Calculated properties

1. atomic hydrogen adsorbed on iridium (211) with CH2CHCH2 preadsorbed at 1.8 per nm², 1.09 nm² surface supercell: rev-vdW-DF2 closest H(ads)–Ir(surf) contact 1.80 Å
2. AlP (F-43m) with Sn replacing 3.12% of the Al atoms (7.6×10²⁰ cm⁻³), periodic neutral impurities, r2SCAN lattice of the undoped host: r2SCAN (remark: not checked against measurements) spin-orbit-induced change in the band-filling energy E_F − E_c of the undoped host at equivalent rigid-band electron doping 0.000 eV
3. bare θ-TaN(0001), ending in Ta, surface Ta atom (bonded to H and 3 N, and to C of the adsorbate; level with the adsorbate-free surface's top heavy atom; one of 2 alike) beside reacted EtSH (split into C2H5 (on Ta), S (on Ta) and H (on Ta)), surface coverage 1.12 nm⁻²: r2SCAN+rVV10 (remark: the surface is metastable, as it has a lower form; other products may be lower) bond length d(Ta-H) 2.02 Å, Ta-N bond length (min) 2.22 Å, d_max(Ta–N) 2.24 Å, bond length between surface Ta and adsorbate C 2.33 Å
4. a-InGaO (In:Ga = 1:1), H on metal at an O vacancy holding two H (charge 0): HSE06 on r2SCAN geometries (remark: such values missed their lab check, which had only other elements; a learned potential made the glass; some sites include a lasting rearrangement of the glass) avg. absolute ²H QCC (C_Q, 16 sites) 0.065 MHz, smallest ²H NMR quadrupolar coupling magnitude C_Q in a set of 16 sites 0.029 MHz, unsigned quadrupolar coupling C_Q of the ²H nucleus, greatest value among 16 sites 0.102 MHz, 1σ scatter of absolute ²H C_Q values over 16 sites 0.020 MHz, mean magnitude of the nuclear quadrupole coupling constant C_Q of ²H over the 4 sites bonded to 2 In 0.045 MHz, ²H quadrupole coupling constant magnitude C_Q averaged over the 5 sites where the ²H bonds to 1 In and 1 Ga 0.070 MHz
5. rutile GeO2 (P42/mnm), Ga on Ge's site next to Si on Ge's site, charge 0, spin 1/2, about Cs symmetry, nucleus: O with 3 Ge at 1.86 to 1.92 Å, 2.6 Å from the atom with the most spin, mean of 2 alike: DD-PBE0 on HSE06 geometries Fermi contact hyperfine coupling a_iso of ¹⁷O -2.01 MHz, anisotropic ¹⁷O hyperfine coupling constant b (A∥ = a + 2b) -4.32 MHz, C_Q(¹⁷O) 7.67 MHz, Voronoi atomic spin population ρ 0.020 electrons
6. N on Si's site near the interface of pseudomorphic Si0.75Ge0.25 on Si(001), d = 7.2 Å into Si from interface 1, 4 bonded Si neighbours: TASK (remark: one site in one model; the same calculation in HSE06 missed its lab check) effective U for charge state 0 0.62 eV
7. amorphous multicomponent oxide with In, Ga and Zn cations in a mole ratio of 2:3:1, O atom (bonded to 2 Ga and 2 Zn; to 1 Ga and 2 Zn without the defect; 1.78 Å from the defect) at an O vacancy (charge +2; the missing O was bonded to 1 In, 2 Ga and 1 Zn; nearest metals In at 2.0 Å, Ga at 2.0 Å, Zn at 2.2 Å, Ga at 2.4 Å and Ga at 3.4 Å): r2SCAN (remark: not checked against measurements; a learned potential made the glass; includes a lasting rearrangement of the glass; without the cell's charged background, about 0.2 eV higher per unit of positive charge; with the core hole its sign may differ) initial-state ΔBE(O 1s) vs. the O mean in the defect-free film 0.22 eV, ΔE_B(O 1s, initial state) with respect to the same site in the defect-free cell 0.67 eV
8. amorphous Hf0.5Zr0.5O2 on amorphous SiO2, O atom (bonded to 3 Hf at 1.99 to 2.27 Å; 3.3 Å from the defect's centre; 4.3 Å into the amorphous Hf0.5Zr0.5O2 from the interface) at interstitial H (charge -2; spin moment 1 μB; 4.5 Å into the amorphous Hf0.5Zr0.5O2 from the interface) in a stack: r2SCAN ΔSCF on HSE06 geometries (remark: atoms' shifts narrowly missed their lab check; one small model of the interface; the mean of any spin-split line; includes a wider rearrangement of the stack) defect-induced shift in the O 1s binding energy of the same atom -0.33 eV
9. Ni2Al3 (P-3m1), D513 structure, in tension along [0001], other stresses relaxed: r2SCAN transverse strain along [2-1-10] at 1% tensile strain -0.2 %, transverse strain along [2-1-10] at 2.5% tensile strain -0.5 %, transverse strain along [2-1-10] at 5% tensile strain -1.0 %, transverse strain along [2-1-10] at 7.5% tensile strain -1.4 %, transverse strain along [2-1-10] at 10% tensile strain -1.9 %, transverse strain along [2-1-10] at 12.5% tensile strain -2.4 %
10. wurtzite gallium mononitride, phosphorus-phosphorus pair (P_N–P_N), charge +1, spin 1/2, about Cs symmetry, nucleus: N with 4 Ga at 1.92 to 1.96 Å, 3.3 Å from the atom with the most spin, mean of 2 alike: PBEsol on HSE06 geometries (remark: this charge is never the stable one) isotropic ¹⁴N hfcc 6.62 MHz, ¹⁴N anisotropic hyperfine constant b (A∥ = a + 2b) 3.02 MHz, quadrupolar coupling constant C_Q for nitrogen-14 0.22 MHz, Voronoi atomic spin population ρ 0.060 electrons
11. gaseous CH2ClCH2Cl, name: 1,2-dichloroethane: G0W0@ωB97X-D3(BJ)//ωB97X-D3(BJ) binding energy of occupied level 7 counted down from the HOMO, degenerate levels counted once 15.8 eV, binding energy of occupied level 8 counted down from the HOMO, degenerate levels counted once 17.4 eV
12. indium aluminum phosphide (InAl3P4) (#215), nitrogen interstitial, ordered alloy: r2SCAN with HSE06 band edges (remark: a lower state may be missing; the host's gap may be too narrow) trap level E_t − E_v (0/+) 0.61 eV, trap depth E_c − E_t (0/+) 1.79 eV, trap level E_t − E_v (−/0) 1.40 eV, trap depth E_c − E_t (−/0) 1.00 eV
13. W2C (tungsten hemicarbide) (#162), niobium diffusing by the vacancy mechanism, on the W sublattice, in a pair with one W vacancy: RPBE on r2SCAN geometries (remark: the same calculation in r2SCAN missed its lab check) diffusion activation energy at constant vacancy concentration 3.00 eV
14. bare (-111) surface of monoclinic ZrO2, Cl atom (in Cl2Si; bonded to Si; one of 2 alike) of the adsorbed product of the step SiCl3* → SiCl2* + Cl* (earlier: Si2Cl6 dissociates at its bond to SiCl3; SiCl3 = trichlorosilyl), surface coverage 0.75 nm⁻²: HSE06 ΔSCF on r2SCAN+rVV10 geometries (remark: not checked against measurements; the product may have lower forms) Cl 2p3/2 binding energy shift relative to Cl bonded to Si in gas-phase Si2Cl6 -2.04 eV
15. NiAl(001)/KNbO3(001)/NiAl(001) capacitor (P4mm film, Ni-terminated electrodes) under short-circuit boundary conditions, 16 cation planes thick, ending in NbO2 below and KO above, CsCl-type NiAl strained to fit the film, abrupt single-domain model, polarized toward the top interface, reached by spontaneous reversal from the opposite polarity: r2SCAN+rVV10 (remark: not checked against measurements; sensitive to the k-mesh; carriers spilled into the film in r2SCAN+rVV10, so barriers and fields reflect a pinned band edge, not the interface) displacement field D in the middle of the film 35.6 μC cm⁻²
16. Co (Fm-3m), (243) surface, unreconstructed, vicinal to (111): LDA on rescaled PBEsol geometries (remark: not checked against measurements) workfunction 5.0 eV [experiment: Co (fcc, Fm-3m): work function = 5 eV]
17. zinc-blende ZnS (F-43m), vacancy of Zn, net spin 1 μB at charge +1 and 0 μB at charge 0: HISS + one-dimensional multiphonon theory with HSE06 coupling (remark: the carrier changes its orbital on the way; from an extrapolated curve; near or past the s-wave limit, so it only shows fast capture; such values missed their lab check badly, and real capture can be far faster) direct multiphonon-emission cross section for valence-band hole capture at 300 K, q = 0 9.5e-14 cm²
18. decomposition of surface-bound SiH2I2 to surface-bound SiHI2 and H on Si-terminated PtSi(011) (b < a < c) bearing an Si precoverage of 15.8 per nm², 1.58 nm² surface supercell: rev-vdW-DF2 (remark: this method missed its lab check on clean surfaces' barriers; the surface itself rearranges; the layer rearranges into a lower form than its reference; an adsorbed state may be short-lived; the search may have missed a lower arrangement of the layer) reverse E_a relative to isolated adsorbed products 1.74 eV
19. gas-phase abstraction reaction of H atoms with CoH(PF3)4 to give Co(PF3)4 and H2: PBE0-D3(BJ)//ωB97X-D3(BJ) (remark: the same calculation in ωB97M-V missed its lab check on transition metals' reaction enthalpies) enthalpy of reaction at 298 K -142.5 kJ/mol
20. diamond-cubic Ge (Fd-3m), P on Ge's site next to interstitial O, at the measured lattice, charge +1, Cs symmetry, local vibrational mode: the highest of 4, shared by the defect's O and P: r2SCAN change in harmonic vibrational frequency upon ¹⁸O labeling of the ¹⁶O atom of the defect -42.7 cm-1
21. bare TiO2 rutile (110) surface, Hf atom (in C6H18HfN3; bonded to 3 N, and to 3 O of the surface) of reacted Hf(NMe2)4 (split into C6H18HfN3 (on O and Ti) and C2H6N (on Ti)), surface coverage 0.87 nm⁻²: r2SCAN ΔSCF on r2SCAN+rVV10 geometries (remark: its lab check passed, but had no case like this; its calibration, in a metal, may not carry over; other products may be lower; less sure for a transition metal in a compound) binding energy E_b of the hafnium 4f7/2 level with respect to the vacuum level of the surface without adsorbates (calibrated to one measured line) 22.06 eV
22. Cu (Fm-3m), Co-O pair (Co on Cu's site and interstitial O), 108-site supercell, 1.91 Å apart, sharing 4 host neighbours, O beside 5 Cu: PBEsol on rescaled r2SCAN geometries (remark: not checked against measurements) binding energy of the complex (positive if association is favoured) 0.277 eV
23. C54 TiSi2(001)/wurtzite AlN(000-1) (N-terminated) coincidence interface with S at a substitutional Si site, substitution for Si, distance to interface plane 1.3 Å, 1 solute/0.79 nm², 4:9 surface cells, twisted by 0.1°, AlN strained by 2.5% and 1.9% in plane, shortest axis a and longest c: r2SCAN (remark: not checked against measurements; an idealized interface, with no sites tried inside the AlN) energy of the segregated solute minus that of the solute on a substitutional site in bulk TiSi2 -0.32 eV
24. the gas-phase dissociative electron attachment e⁻ + AlCl2(OtBu) → AlCl(OtBu)⁻ + Cl: CCSD(T)//ωB97X-D3(BJ) (remark: not checked against measurements) thermochemical threshold at 0 K 3.08 eV
25. Ge-terminated Si(001)-(2×1), clean apart from the reaction site, with Ge as the top atomic layer, reaction SiHCl* → SiH* + Cl* (decomposition of an adsorbed fragment; the group's Cl moves to a surface Ge atom that is three or more bonds from its site) bridging neighbouring atoms of two dimers in one row (Ge and Ge), surface cell area 2.36 nm²: HSE06-D3(BJ)//r2SCAN+rVV10 (remark: r2SCAN+rVV10 missed its lab check on barriers; the reference surface relaxed to a lower form) activation energy E_a 1.05 eV
26. amorphous InGaZnO4 (a-InGaZnO4), In atom (neighbours O at 2.08, 2.12, 2.14 and 2.20 Å; nearest metal Ga at 3.01 Å; 5.13 Å from the defect) with the most spin in its sphere at an O vacancy holding one H (charge 0; as H on metal; the missing O was bonded to 2 Ga and 2 Zn; nearest metals Zn at 1.7 Å, Zn at 2.0 Å, Ga at 2.2 Å, Ga at 2.4 Å and Zn at 3.4 Å): HSE06 on r2SCAN geometries (remark: a learned potential made the glass; this form is never the stable one in HSE06) integrated s spin density within the atom's PAW sphere 0.054 electrons, n_p↑ − n_p↓ within the atomic PAW sphere 0.068 electrons, local d spin magnetization in the PAW sphere 0.017 electrons
27. gas-phase dissociation TeH(OtBu) → Te(OtBu) + H: PBE0-D3(BJ)//ωB97X-D3(BJ) (remark: not checked against measurements) bond cleavage energy at 0 K 2.53 eV
28. H-terminated 4H-SiC(000-1) (one H per top C atom) after adsorption of 6.1 HF per nm², surface unit cell of 0.98 nm²: HSE06//r2SCAN+rVV10 (remark: a rebuilt layer, which a real surface needn't reach; on the hexagonally stacked one of this polytype's two terraces; r2SCAN+rVV10 missed its lab check on level shifts) change in the vacuum level from the unmodified surface, with potentials aligned deep in the slab 1.53 eV
29. reaction 2 AlH3(N(CH3)3)(g) + WO2Cl2(g) → W(s) + 2 AlCl(g) + 4/3 N(CH3)3(g) + 2 CO(g) + 6 H2(g) + 1/3 N2(g): RPBE//rev-vdW-DF2 (remark: this method missed its lab check, putting depositions too far uphill) electronic energy change of the reaction, ΔE 5.12 eV, Gibbs free energy of reaction at 200 °C and 1 bar partial pressure of each gas -1.28 eV, Gibbs free energy of reaction at 300 °C and 1 bar partial pressure of each gas -2.43 eV, Gibbs free energy of reaction at 400 °C and 1 bar partial pressure of each gas -3.58 eV
30. Al2O3 (aluminum(III) oxide) (#167), brittle cleavage on a (01-12) plane containing an interstitial hydrogen layer, corundum structure, 4.1 H/nm² (1 per primitive surface cell), charge-neutral cell, cleaved between atomic planes spaced 1.35 Å apart, both surfaces O-terminated: r2SCAN decohesion stress at 2.2 Å opening without atomic relaxation 3.28 GPa
31. wurtzite aluminium nitride, zirconium-boron pair (Zr_Al–B_Al), charge 0, spin 1/2, about C1 symmetry, nucleus: Al with 4 N at 1.89 to 1.91 Å, 5.31 Å from the atom with the most spin: DD-PBE0 on HSE06 geometries Voronoi atomic spin population ρ 0.004 electrons
32. reaction Al(N(CH3)2)(CH3)2* → Al(N(CH3)2)(CH3)* + CH3* on Al-terminated D023-ZrAl3(110): harmonic transition-state theory on rev-vdW-DF2 (remark: this method missed its lab check on barriers; no saddle, as the path falls straight to the products) log10 of the forward rate coefficient in s⁻¹ at 200 °C 13.0, log10 of the forward rate coefficient in s⁻¹ at 300 °C 13.1, log10 of the forward rate coefficient in s⁻¹ at 400 °C 13.1, log10 k_b (s⁻¹ per site, unit coverages) at 300 °C 10.3, log10 of the reactive sticking coefficient at 300 °C 0.0